| Formula | Space group | Theory | Result |
|---|---|---|---|
| Ge2SSe5Sn | Cm, monoclinic | HSE06+D3 | calculated direct band gap 1.368 eV |
| ordered In0.75Al0.25P0.5Sb0.5 | P3m1, trigonal | B3PW91 | calculated direct band gap 0.569 eV |
| AgBC4N4 | P-43m, cubic | HSE06 | calculated direct band gap 6.166 eV; median of the energy distribution of optical transitions 10.47 eV |
| CaF4Mg | Cmcm, orthorhombic | B1WC | calculated direct band gap 7.899 eV |